Relaxed structures from a DFT study of S at the coincidence interface of Ru(0001) with N-terminated WC-type TaN(0001)

They can include metastable forms and reference structures, such as a clean host or a free molecule. Learned potentials proposed many of the starting structures, and made any amorphous part.

A periodic cell (N52Ru95STa39), relaxed in r2SCAN with the first 42 atoms held:
187
Lattice="10.8172 0 0 -5.4086 9.368 0 -5.4086 3.1227 22.3276" pbc="T T T"
Ta 5.382 3.135 19.034
Ta -2.513 3.827 19.01
Ta 0.411 4.533 19.034
Ta 3.305 5.283 19.022
Ta -4.585 6.02 19.01
Ta -1.65 6.718 19.01
Ta 1.244 7.453 19.029
Ta -6.669 8.159 19.029
Ta -3.723 8.896 19.034
Ta -0.824 9.621 19.022
Ta -8.732 10.321 19.029
Ta -5.82 11.028 19.022
Ta -2.916 11.767 19.061
N -2.916 5.522 20.111
N -0.888 3.342 20.158
N -5.817 4.856 20.158
N -0.02 6.228 20.165
N -4.975 7.676 20.165
N -2.042 8.367 20.158
N -9.161 12.029 20.165
N 2.049 4.13 20.273
N 2.893 6.957 20.268
N 0.831 9.142 20.268
N -7.063 9.834 20.268
N -4.194 10.517 20.273
N -1.194 11.285 20.273
Ru 2.553 5.537 21.945
Ru -0.228 10.146 21.945
Ru -5.663 10.25 21.945
Ru 3.923 3.107 22.012
Ru 1.165 3.283 22.012
Ru -6.988 7.843 22.005
Ru 1.131 7.888 22.005
Ru -8.298 10.202 22.005
Ru -3.017 10.175 22.012
Ru -4.207 3.129 22.051
Ru -1.509 3.239 22.06
Ru -5.596 5.445 22.06
Ru -2.916 5.522 22.095
Ru -0.198 5.599 22.051
Ru -4.342 7.836 22.051
Ru -1.642 7.881 22.06
Ru -2.913 5.532 1.737
Ru -0.216 0.841 1.787
Ru 2.491 0.85 1.8
Ru 5.211 0.846 1.789
Ru 7.917 0.845 1.751
Ru -1.557 3.194 1.751
Ru 1.149 3.198 1.799
Ru 3.852 3.186 1.801
Ru 6.576 3.182 1.759
Ru 2.495 5.543 1.789
Ru 5.2 5.529 1.755
Ru -0.211 5.559 1.758
Ru -4.285 7.86 1.76
Ru -1.563 7.879 1.751
Ru 1.143 7.89 1.751
Ru 3.838 7.866 1.752
Ru -0.196 2.42 3.895
Ru 2.504 2.426 3.929
Ru 5.202 2.424 3.907
Ru 7.918 2.419 3.884
Ru -1.551 4.767 3.864
Ru 1.149 4.764 3.902
Ru 3.847 4.76 3.908
Ru 6.556 4.76 3.87
Ru -2.91 7.109 3.864
Ru -0.204 7.119 3.883
Ru 2.491 7.105 3.902
Ru 5.194 7.101 3.888
Ru 3.855 9.444 3.901
Ru -4.257 9.452 3.902
Ru -1.556 9.457 3.906
Ru 1.152 9.456 3.905
Ru -0.204 0.876 6.04
Ru 7.916 0.876 6.039
Ru -1.549 3.222 6.029
Ru 6.561 3.21 6.037
Ru -2.896 5.562 6.016
Ru -0.201 5.572 6.031
Ru 5.211 5.565 6.045
Ru -4.246 7.906 6.024
Ru -1.557 7.9 6.041
Ru 1.156 7.907 6.048
Ru 3.841 7.91 6.027
Ru 2.504 0.879 6.064
Ru 5.214 0.882 6.065
Ru 1.151 3.226 6.058
Ru 3.871 3.219 6.075
Ru 2.511 5.571 6.068
Ru 7.918 2.45 8.15
Ru -1.537 4.794 8.129
Ru 6.608 4.765 8.133
Ru -0.192 7.143 8.146
Ru 5.199 7.218 8.139
Ru -0.196 2.439 8.172
Ru 5.214 2.444 8.228
Ru 2.52 2.466 8.204
Ru 1.161 4.805 8.17
Ru 3.834 4.788 8.218
Ru -2.904 7.132 8.153
Ru 2.504 7.14 8.203
Ru -4.26 9.489 8.176
Ru -1.539 9.479 8.184
Ru 1.158 9.481 8.187
Ru 3.865 9.474 8.175
S 5.313 5.692 9.796
Ru -1.471 3.28 10.217
Ru 1.201 3.322 10.218
Ru -2.856 5.564 10.211
Ru -0.194 5.668 10.197
Ru -1.632 7.944 10.216
Ru -2.966 10.273 10.211
Ru 2.57 10.292 10.244
Ru 3.856 3.125 10.328
Ru 6.683 3.127 10.258
Ru -4.265 7.935 10.258
Ru 1.097 7.952 10.264
Ru 3.823 7.95 10.333
Ru -0.239 10.236 10.337
Ru -5.574 10.298 10.337
Ru 2.46 5.587 10.356
N 4.188 1.893 12.033
N 2.032 4.07 12.024
N 2.906 6.897 11.991
N 0.8 9.099 12.004
N -7.069 9.793 11.96
N -4.187 10.515 12.026
N 7.007 2.622 12.136
N -0.895 3.318 12.128
N -0.026 6.15 12.132
N -4.952 7.632 12.11
N -2.06 8.327 12.128
N 4.995 4.761 12.165
N -2.955 5.511 12.165
Ta 2.487 2.368 13.232
Ta 3.321 5.236 13.246
Ta 1.246 7.416 13.231
Ta -6.669 8.12 13.243
Ta -3.755 8.869 13.249
Ta 2.074 10.276 13.238
Ta -5.835 10.993 13.25
Ta 5.373 3.092 13.295
Ta -2.531 3.802 13.255
Ta 0.4 4.498 13.272
Ta -4.633 5.955 13.272
Ta -1.658 6.677 13.263
Ta -0.837 9.576 13.256
N -0.845 3.318 14.746
N 2.065 4.043 14.733
N -0.002 6.213 14.742
N 2.896 6.939 14.715
N -5.016 7.671 14.742
N -2.079 8.387 14.742
N 0.829 9.102 14.714
N -7.082 9.813 14.71
N -4.167 10.539 14.728
N -1.267 11.264 14.741
N -3.759 2.611 14.751
N 4.962 4.78 14.783
N -2.92 5.492 14.759
Ta 2.485 2.379 16.147
Ta -2.506 3.816 16.14
Ta 0.407 4.534 16.145
Ta 3.312 5.262 16.145
Ta -4.59 5.988 16.144
Ta -1.668 6.705 16.139
Ta 1.24 7.425 16.134
Ta -6.668 8.146 16.137
Ta -3.75 8.869 16.141
Ta -0.839 9.59 16.14
Ta 2.073 10.306 16.136
Ta -5.832 11.022 16.139
Ta 5.393 3.102 16.157
N -3.752 2.621 17.542
N -0.837 3.329 17.537
N 4.967 4.797 17.543
N -2.919 5.51 17.523
N -0.001 6.231 17.54
N -5.003 7.678 17.54
N -2.073 8.404 17.536
N 2.066 4.059 17.563
N 2.894 6.954 17.557
N 0.831 9.121 17.555
N -7.076 9.825 17.556
N -4.157 10.553 17.561
N -1.263 11.283 17.564

A periodic cell (N52Ru95STa39), relaxed in r2SCAN with the first 42 atoms held:
187
Lattice="10.8172 0 0 -5.4086 9.368 0 -5.4086 3.1227 22.3276" pbc="T T T"
Ta 5.382 3.135 19.034
Ta -2.513 3.827 19.01
Ta 0.411 4.533 19.034
Ta 3.305 5.283 19.022
Ta -4.585 6.02 19.01
Ta -1.65 6.718 19.01
Ta 1.244 7.453 19.029
Ta -6.669 8.159 19.029
Ta -3.723 8.896 19.034
Ta -0.824 9.621 19.022
Ta -8.732 10.321 19.029
Ta -5.82 11.028 19.022
Ta -2.916 11.767 19.061
N -2.916 5.522 20.111
N -0.888 3.342 20.158
N -5.817 4.856 20.158
N -0.02 6.228 20.165
N -4.975 7.676 20.165
N -2.042 8.367 20.158
N -9.161 12.029 20.165
N 2.049 4.13 20.273
N 2.893 6.957 20.268
N 0.831 9.142 20.268
N -7.063 9.834 20.268
N -4.194 10.517 20.273
N -1.194 11.285 20.273
Ru 2.553 5.537 21.945
Ru -0.228 10.146 21.945
Ru -5.663 10.25 21.945
Ru 3.923 3.107 22.012
Ru 1.165 3.283 22.012
Ru -6.988 7.843 22.005
Ru 1.131 7.888 22.005
Ru -8.298 10.202 22.005
Ru -3.017 10.175 22.012
Ru -4.207 3.129 22.051
Ru -1.509 3.239 22.06
Ru -5.596 5.445 22.06
Ru -2.916 5.522 22.095
Ru -0.198 5.599 22.051
Ru -4.342 7.836 22.051
Ru -1.642 7.881 22.06
Ru -2.915 5.523 1.74
Ru -0.22 0.83 1.788
Ru 2.487 0.839 1.798
Ru 5.211 0.835 1.788
Ru 7.916 0.833 1.752
Ru -1.56 3.181 1.751
Ru 1.145 3.187 1.798
Ru 3.849 3.175 1.798
Ru 6.574 3.171 1.758
Ru -0.214 5.547 1.759
Ru 2.491 5.535 1.788
Ru 5.197 5.519 1.751
Ru -4.287 7.849 1.758
Ru -1.565 7.867 1.751
Ru 1.14 7.878 1.752
Ru 3.835 7.856 1.752
Ru -0.203 2.398 3.899
Ru 2.494 2.399 3.921
Ru 5.199 2.399 3.9
Ru 7.912 2.393 3.888
Ru -1.557 4.741 3.867
Ru 1.142 4.742 3.901
Ru 3.841 4.736 3.9
Ru 6.549 4.738 3.867
Ru -2.917 7.088 3.867
Ru -0.208 7.094 3.889
Ru 2.488 7.087 3.908
Ru 5.189 7.079 3.888
Ru -4.266 9.426 3.901
Ru -1.562 9.434 3.9
Ru 1.148 9.43 3.907
Ru 3.85 9.418 3.908
Ru -1.563 3.178 6.032
Ru 6.559 3.175 6.03
Ru -2.913 5.524 6.015
Ru -0.209 5.532 6.032
Ru 5.195 5.528 6.029
Ru -4.274 7.862 6.031
Ru -1.555 7.867 6.028
Ru 1.141 3.188 6.055
Ru 3.854 3.18 6.054
Ru 2.493 5.535 6.051
Ru 1.144 7.868 6.052
Ru 3.844 7.866 6.052
Ru -5.627 10.202 6.052
Ru -2.918 10.202 6.055
Ru -0.199 10.203 6.051
Ru 2.498 10.205 6.053
Ru -1.549 4.729 8.136
Ru 6.53 4.737 8.127
Ru -2.906 7.106 8.129
Ru -0.208 2.392 8.168
Ru 2.496 2.4 8.18
Ru 5.205 2.389 8.169
Ru 7.906 2.391 8.171
Ru 3.839 4.747 8.168
Ru 1.151 4.753 8.171
Ru -0.202 7.089 8.172
Ru 2.495 7.091 8.2
Ru 5.191 7.088 8.171
Ru -4.278 9.429 8.171
Ru -1.553 9.43 8.168
Ru 1.149 9.423 8.2
Ru 3.843 9.423 8.2
S -2.937 5.531 9.884
Ru 3.89 3.108 10.206
Ru -1.452 3.196 10.229
Ru 1.19 3.253 10.209
Ru 5.162 5.422 10.227
Ru -1.626 7.951 10.228
Ru -2.994 10.21 10.207
Ru 6.582 3.113 10.255
Ru 2.516 5.483 10.316
Ru -0.164 5.581 10.257
Ru 3.857 7.799 10.292
Ru -4.335 7.872 10.256
Ru 1.084 7.892 10.292
Ru -5.592 10.247 10.318
Ru -0.257 10.21 10.317
Ru 2.551 10.246 10.291
N 4.193 1.934 12.014
N 2.047 4.103 12.014
N 2.912 6.952 11.991
N 0.82 9.131 11.991
N -7.065 9.853 11.992
N -4.168 10.53 12.013
N 7.063 2.667 12.117
N -0.927 3.343 12.135
N 5.02 4.89 12.135
N -0.023 6.224 12.116
N -4.968 7.675 12.116
N -2.019 8.334 12.134
N -2.915 5.522 12.249
Ta 2.493 2.399 13.223
Ta 3.303 5.274 13.242
Ta 1.253 7.449 13.237
Ta -6.667 8.168 13.237
Ta -0.831 9.628 13.242
Ta 2.078 10.318 13.238
Ta -5.81 11.032 13.242
Ta 5.393 3.14 13.253
Ta -2.521 3.855 13.3
Ta 0.402 4.54 13.253
Ta -4.555 6.013 13.299
Ta -1.67 6.696 13.299
Ta -3.723 8.886 13.252
N -3.759 2.631 14.746
N 2.072 4.072 14.722
N 0.01 6.237 14.746
N 2.904 6.963 14.708
N -4.997 7.698 14.746
N 0.832 9.13 14.708
N -7.073 9.842 14.708
N -4.154 10.567 14.722
N -1.257 11.295 14.723
N -0.829 3.346 14.753
N 4.974 4.803 14.752
N -2.916 5.522 14.822
N -2.074 8.417 14.752
Ta 2.493 2.399 16.141
Ta 5.397 3.121 16.143
Ta 0.415 4.553 16.143
Ta 3.318 5.281 16.137
Ta 1.246 7.444 16.135
Ta -6.661 8.165 16.135
Ta -3.742 8.891 16.142
Ta -0.833 9.611 16.137
Ta 2.076 10.325 16.135
Ta -5.824 11.042 16.137
Ta -2.501 3.834 16.155
Ta -4.585 6.007 16.154
Ta -1.661 6.725 16.154
N -3.753 2.631 17.542
N -0.829 3.339 17.539
N 4.968 4.807 17.539
N -2.916 5.522 17.533
N 0.006 6.243 17.542
N -5.001 7.692 17.542
N -2.068 8.42 17.539
N 2.071 4.071 17.56
N 2.899 6.964 17.555
N 0.835 9.133 17.555
N -7.072 9.836 17.555
N -4.152 10.566 17.56
N -1.257 11.297 17.559

A periodic cell (N52Ru95STa39), relaxed in r2SCAN with the first 42 atoms held:
187
Lattice="10.8172 0 0 -5.4086 9.368 0 -5.4086 3.1227 22.3276" pbc="T T T"
Ta 5.382 3.135 19.034
Ta -2.513 3.827 19.01
Ta 0.411 4.533 19.034
Ta 3.305 5.283 19.022
Ta -4.585 6.02 19.01
Ta -1.65 6.718 19.01
Ta 1.244 7.453 19.029
Ta -6.669 8.159 19.029
Ta -3.723 8.896 19.034
Ta -0.824 9.621 19.022
Ta -8.732 10.321 19.029
Ta -5.82 11.028 19.022
Ta -2.916 11.767 19.061
N -2.916 5.522 20.111
N -0.888 3.342 20.158
N -5.817 4.856 20.158
N -0.02 6.228 20.165
N -4.975 7.676 20.165
N -2.042 8.367 20.158
N -9.161 12.029 20.165
N 2.049 4.13 20.273
N 2.893 6.957 20.268
N 0.831 9.142 20.268
N -7.063 9.834 20.268
N -4.194 10.517 20.273
N -1.194 11.285 20.273
Ru 2.553 5.537 21.945
Ru -0.228 10.146 21.945
Ru -5.663 10.25 21.945
Ru 3.923 3.107 22.012
Ru 1.165 3.283 22.012
Ru -6.988 7.843 22.005
Ru 1.131 7.888 22.005
Ru -8.298 10.202 22.005
Ru -3.017 10.175 22.012
Ru -4.207 3.129 22.051
Ru -1.509 3.239 22.06
Ru -5.596 5.445 22.06
Ru -2.916 5.522 22.095
Ru -0.198 5.599 22.051
Ru -4.342 7.836 22.051
Ru -1.642 7.881 22.06
Ru -2.914 5.527 1.736
Ru -0.219 0.833 1.789
Ru 2.486 0.841 1.799
Ru 5.209 0.839 1.785
Ru 7.92 0.837 1.756
Ru -1.556 3.187 1.754
Ru 1.147 3.191 1.8
Ru 3.85 3.179 1.799
Ru 6.574 3.176 1.757
Ru 2.492 5.534 1.785
Ru 5.199 5.522 1.75
Ru -0.212 5.552 1.759
Ru -4.285 7.856 1.763
Ru -1.566 7.87 1.753
Ru 1.142 7.884 1.754
Ru 3.837 7.862 1.754
Ru -0.201 2.404 3.9
Ru 2.499 2.409 3.931
Ru 5.202 2.407 3.898
Ru 7.916 2.406 3.874
Ru 1.144 4.749 3.901
Ru 3.843 4.744 3.904
Ru 6.551 4.745 3.863
Ru -1.553 4.753 3.866
Ru -2.916 7.098 3.868
Ru -0.207 7.104 3.88
Ru 2.491 7.093 3.9
Ru 5.196 7.083 3.878
Ru -4.267 9.432 3.91
Ru -1.566 9.442 3.901
Ru 1.144 9.441 3.901
Ru 3.854 9.429 3.923
Ru 5.19 0.854 6.045
Ru -1.54 3.206 6.031
Ru 6.559 3.201 6.027
Ru -2.912 5.535 6.011
Ru -0.206 5.549 6.037
Ru 5.207 5.537 6.037
Ru -1.561 7.874 6.035
Ru 1.146 7.873 6.029
Ru 3.848 7.851 6.023
Ru -0.206 0.851 6.054
Ru 7.905 0.859 6.057
Ru 1.152 3.202 6.061
Ru 3.867 3.196 6.066
Ru 2.494 5.544 6.057
Ru -4.265 7.882 6.054
Ru -2.919 10.215 6.065
S 3.494 9.277 7.997
Ru 7.92 2.487 8.125
Ru -1.547 4.769 8.139
Ru 6.556 4.756 8.143
Ru -2.905 7.092 8.144
Ru -0.18 2.431 8.183
Ru 2.516 2.422 8.196
Ru 5.228 2.396 8.198
Ru 1.151 4.761 8.191
Ru 3.857 4.768 8.194
Ru -0.188 7.111 8.168
Ru 2.504 7.089 8.216
Ru 5.226 7.089 8.186
Ru -4.263 9.448 8.209
Ru -1.577 9.441 8.189
Ru 1.086 9.427 8.171
Ru 2.745 10.158 10.065
Ru 3.915 3.127 10.231
Ru 6.676 3.111 10.229
Ru -1.459 3.252 10.215
Ru 1.22 3.262 10.23
Ru 5.239 5.418 10.243
Ru -2.898 5.528 10.192
Ru -0.198 5.632 10.223
Ru -4.31 7.85 10.236
Ru -1.639 7.903 10.226
Ru -2.949 10.243 10.224
Ru 2.536 5.494 10.319
Ru 1.127 7.936 10.308
Ru -0.266 10.205 10.336
Ru 3.883 7.775 10.426
Ru -5.529 10.335 10.457
N 4.193 1.91 12.022
N 2.055 4.09 12.026
N 2.93 6.926 12.021
N 0.812 9.111 11.998
N -7.027 9.826 11.955
N -4.182 10.517 12.038
N 7.02 2.654 12.117
N -0.884 3.352 12.132
N 5.004 4.832 12.13
N -0.015 6.178 12.122
N -4.977 7.681 12.111
N -2.046 8.352 12.13
N -2.916 5.515 12.165
Ta 2.493 2.386 13.227
Ta 1.247 7.436 13.239
Ta 2.078 10.301 13.215
Ta 5.378 3.117 13.274
Ta -2.521 3.81 13.254
Ta 0.419 4.523 13.268
Ta 3.31 5.265 13.263
Ta -4.584 6.009 13.269
Ta -1.652 6.705 13.268
Ta -6.669 8.156 13.263
Ta -3.734 8.879 13.262
Ta -0.826 9.606 13.255
Ta -5.83 11.025 13.265
N -3.756 2.623 14.738
N -0.839 3.334 14.748
N 2.071 4.06 14.735
N 0.004 6.231 14.742
N 2.9 6.954 14.723
N -4.999 7.683 14.744
N -2.071 8.403 14.747
N 0.837 9.123 14.712
N -7.08 9.833 14.709
N -4.158 10.555 14.733
N -1.261 11.284 14.731
N 4.973 4.8 14.751
N -2.918 5.512 14.758
Ta 2.491 2.391 16.146
Ta 5.397 3.115 16.145
Ta -2.503 3.828 16.138
Ta 0.412 4.547 16.145
Ta 3.317 5.274 16.144
Ta -4.585 5.999 16.142
Ta -1.663 6.717 16.141
Ta 1.245 7.438 16.138
Ta -6.664 8.158 16.142
Ta -3.744 8.882 16.145
Ta -0.833 9.604 16.139
Ta 2.076 10.319 16.13
Ta -5.827 11.035 16.143
N -3.751 2.629 17.538
N -0.835 3.337 17.537
N 4.97 4.804 17.538
N -2.917 5.517 17.521
N 0.002 6.238 17.54
N -4.999 7.685 17.54
N -2.069 8.412 17.536
N 2.069 4.066 17.562
N 2.897 6.96 17.558
N 0.834 9.129 17.554
N -7.075 9.834 17.557
N -4.153 10.561 17.562
N -1.258 11.292 17.561

A periodic cell (N52Ru96STa39), relaxed in r2SCAN with the first 42 atoms held:
188
Lattice="10.8172 0 0 -5.4086 9.368 0 -5.4086 3.1227 22.3276" pbc="T T T"
Ta 5.382 3.135 19.034
Ta -2.513 3.827 19.01
Ta 0.411 4.533 19.034
Ta 3.305 5.283 19.022
Ta -4.585 6.02 19.01
Ta -1.65 6.718 19.01
Ta 1.244 7.453 19.029
Ta -6.669 8.159 19.029
Ta -3.723 8.896 19.034
Ta -0.824 9.621 19.022
Ta -8.732 10.321 19.029
Ta -5.82 11.028 19.022
Ta -2.916 11.767 19.061
N -2.916 5.522 20.111
N -0.888 3.342 20.158
N -5.817 4.856 20.158
N -0.02 6.228 20.165
N -4.975 7.676 20.165
N -2.042 8.367 20.158
N -9.161 12.029 20.165
N 2.049 4.13 20.273
N 2.893 6.957 20.268
N 0.831 9.142 20.268
N -7.063 9.834 20.268
N -4.194 10.517 20.273
N -1.194 11.285 20.273
Ru 2.553 5.537 21.945
Ru -0.228 10.146 21.945
Ru -5.663 10.25 21.945
Ru 3.923 3.107 22.012
Ru 1.165 3.283 22.012
Ru -6.988 7.843 22.005
Ru 1.131 7.888 22.005
Ru -8.298 10.202 22.005
Ru -3.017 10.175 22.012
Ru -4.207 3.129 22.051
Ru -1.509 3.239 22.06
Ru -5.596 5.445 22.06
Ru -2.916 5.522 22.095
Ru -0.198 5.599 22.051
Ru -4.342 7.836 22.051
Ru -1.642 7.881 22.06
Ru 7.92 0.845 1.737
Ru -1.557 3.194 1.742
Ru 6.575 3.183 1.743
Ru -2.914 5.533 1.726
Ru 5.198 5.529 1.744
Ru -0.213 5.557 1.75
Ru -1.567 7.878 1.742
Ru 1.14 7.891 1.739
Ru 3.834 7.866 1.747
Ru -0.216 0.841 1.779
Ru 2.486 0.848 1.791
Ru 5.208 0.844 1.777
Ru 1.144 3.199 1.792
Ru 3.85 3.185 1.789
Ru 2.492 5.545 1.781
Ru -4.287 7.861 1.75
Ru -1.557 4.768 3.848
Ru 6.556 4.759 3.847
Ru -2.92 7.111 3.85
Ru -0.198 2.421 3.884
Ru 2.488 2.422 3.907
Ru 5.206 2.421 3.881
Ru 7.913 2.419 3.858
Ru 1.142 4.764 3.883
Ru 3.847 4.759 3.889
Ru -0.215 7.115 3.864
Ru 2.489 7.108 3.893
Ru 5.19 7.103 3.864
Ru 3.854 9.445 3.882
Ru -4.264 9.45 3.893
Ru -1.566 9.46 3.883
Ru 1.15 9.463 3.883
Ru -0.208 0.879 6.033
Ru 5.207 0.884 6.028
Ru 7.92 0.879 6.002
Ru -1.553 3.216 6.001
Ru 1.149 3.225 6.045
Ru 3.854 3.186 6.003
Ru 6.566 3.216 6.005
Ru -2.911 5.566 5.994
Ru -0.211 5.573 6.012
Ru 2.495 5.568 6.02
Ru 5.227 5.573 5.998
Ru -4.276 7.898 6.025
Ru -1.577 7.907 6.007
Ru 1.131 7.919 5.981
Ru 3.864 7.916 6.01
Ru 2.481 0.884 6.051
Ru 7.921 2.444 8.129
Ru 3.936 4.719 8.076
Ru -1.574 4.791 8.084
Ru 1.139 4.806 8.132
Ru 6.582 4.789 8.107
Ru -2.926 7.139 8.118
Ru -0.215 7.171 8.08
Ru 2.485 7.225 8.105
Ru -1.568 9.491 8.141
Ru 1.158 9.485 8.117
Ru 5.212 2.446 8.162
Ru -0.202 2.455 8.164
Ru 2.511 2.477 8.191
Ru 5.213 7.161 8.162
Ru -4.279 9.482 8.185
Ru 3.863 9.488 8.168
S 3.166 5.879 9.735
Ru -0.392 5.74 10.094
Ru 6.649 3.18 10.196
Ru -1.482 3.306 10.199
Ru 1.178 3.271 10.208
Ru -2.905 5.564 10.165
Ru -4.292 7.908 10.247
Ru -1.652 7.974 10.177
Ru 1.025 8.064 10.194
Ru -2.99 10.307 10.21
Ru -0.236 10.253 10.224
Ru 2.531 10.283 10.232
Ru 3.946 3.083 10.282
Ru 5.323 5.473 10.269
Ru -5.563 10.343 10.319
Ru 3.83 7.958 10.41
Ru 1.678 5.704 11.304
N 4.166 1.898 12.03
N 0.808 9.06 12.041
N -7.075 9.798 11.95
N -4.17 10.491 12.029
N 7.023 2.636 12.1
N -0.874 3.325 12.122
N 2.084 3.936 12.114
N 4.92 4.81 12.122
N -0.129 6.092 12.145
N 2.989 6.988 12.139
N -4.986 7.666 12.108
N -2.029 8.326 12.12
N -2.915 5.497 12.153
Ta 2.071 10.285 13.233
Ta 2.497 2.307 13.27
Ta 5.382 3.098 13.268
Ta -2.53 3.788 13.258
Ta 0.403 4.448 13.332
Ta -4.595 5.973 13.262
Ta -1.687 6.694 13.295
Ta 1.231 7.433 13.296
Ta -6.647 8.156 13.293
Ta -3.732 8.849 13.256
Ta -0.822 9.577 13.263
Ta -5.831 10.997 13.252
Ta 3.34 5.229 13.36
N -3.757 2.61 14.741
N 0.829 9.112 14.736
N -7.078 9.821 14.723
N -4.162 10.529 14.743
N -1.26 11.262 14.744
N -0.853 3.308 14.761
N 2.07 4.04 14.784
N 4.989 4.779 14.773
N -2.927 5.497 14.759
N 0.008 6.213 14.77
N 2.896 6.948 14.772
N -5.001 7.663 14.75
N -2.078 8.382 14.755
Ta -2.509 3.815 16.142
Ta -4.583 5.987 16.147
Ta -1.664 6.704 16.149
Ta -3.746 8.867 16.149
Ta -0.837 9.593 16.147
Ta 2.075 10.31 16.14
Ta -5.83 11.018 16.147
Ta 2.489 2.376 16.164
Ta 5.399 3.1 16.151
Ta 0.408 4.532 16.166
Ta 3.318 5.261 16.172
Ta 1.242 7.43 16.159
Ta -6.664 8.147 16.157
N -3.752 2.623 17.541
N -0.839 3.326 17.541
N 4.975 4.794 17.545
N -2.918 5.508 17.524
N -0.002 6.23 17.547
N -4.999 7.677 17.544
N -2.071 8.403 17.54
N 2.068 4.056 17.573
N 2.897 6.955 17.569
N 0.833 9.125 17.561
N -7.076 9.828 17.561
N -4.156 10.551 17.565
N -1.257 11.284 17.567
